Computed values

Crystal, Space group, System, measured, Theory, Remark, Result
TiZrO₄, No. 5, -, -, DFT (PBEsol), -, shortest distance between two atoms 1.888 Å
ZrHfO₄, No. 7, "(010)-oriented surface, thickness t = 5.0 Å", -, SCAN, doubtful: it includes the strain energy of another functional's geometry, surface energy 1.86 J/m2
B1 ZnO, -, -, "ZnO (P63mc): Young's modulus = 123 GPa, Poisson's ratio = 0.34; ZnO (zincite, P63mc): shear modulus = 46.8 GPa (single crystal, 298 K)", DFT (PBEsol), -, shear modulus (Hill average) 69.18 GPa; Young's modulus (Hill average) 184.8 GPa; elastic constant C11 255.0 GPa; elastic constant C12 153.3 GPa; elastic constant C44 84.97 GPa; Poisson's ratio (Hill average) 0.336
beta-Ga₂O₃, No. 12, "(001)-oriented surface, thickness t = 11.3 Å", "bulk Ga2O3 (β, C2/m): optical gap = 4.7 eV (single crystal, (001) face, UV transmission)", DFT (PBEsol), -, computed band gap 1.13 eV
Mo₃WN₄, No. 164, -, -, DFT-LDA, -, density of states within about 0.4 eV of the Fermi level 0.407 states/eV per atom
Li4Ta3NbO12, R3, -, -, MACE-MPA-0+D3(BJ) (machine-learned potential), -, energy of formation -2.87 eV/atom
WVS2Se2, P3m1, "Bi substituting for W, 1 in 4", -, r2SCAN+D3(BJ), -, density of states within about 0.4 eV of the Fermi level 0.320 states/eV per atom; spin polarisation near the Fermi level 13.96 %; net spin moment of the cell 5.367 μB; largest spin moment on one atom 1.074 μB
2H-SnS2, P-3m1, -, -, PET-OMAD-S+D3(BJ) (machine-learned potential), -, volume 21.0 Å³/atom
ZrNI, No. 166, "isolated sheet, 2 ML", -, PBE+D2, -, electron affinity 4.35 eV
MgCdCl₄, No. 12, "isolated sheet, 1L", -, PBE0, -, ionization energy 9.27 eV
Ti3Sn2Sb2, C2/m, "(001) surface, 10.7 Å film", -, DFT (PBE), -, work function 4.29 eV
Mg₅S₃Te₂, No. 119, -, -, SevenNet-l3i5 (machine-learned potential), -, volume 27.2 Å³/atom
Fe₄Re₄Hf₂CdMg, No. 1, -, -, DFT (PBEsol), -, volume 14.9 Å³/atom
LaY2LuO6, Cm, -, -, DFT (PBE), -, energy of formation -3.51 eV/atom
cubic LiI, -, "(110)-oriented surface, thickness t = 4.3 Å", -, DFT (PBE), -, mean distance to the nearest neighbour 2.691 Å; distance between the film's outermost nuclei 2.467 Å; shortest distance between two atoms 2.691 Å
NiZrGe₂, No. 31, "(100)-oriented surface, thickness t = 3.9 Å", -, DFT (PBEsol), doubtful: it includes the strain energy of another functional's geometry, surface energy 1.39 J/m2